Simulation summary

clean Ge(001)-2×1, band of the antisymmetric Ge-H stretch of GeH3 bonded to Ge (2 modes per cell) at the reacting site after the step GeH4(g) → GeH3* + H* (at the two atoms of one dimer (bare Ge and bare Ge)), 2.6 nm² cell by PBEsol (remark: the product may have lower forms) -> mean length of the stretching bonds 1.537 Å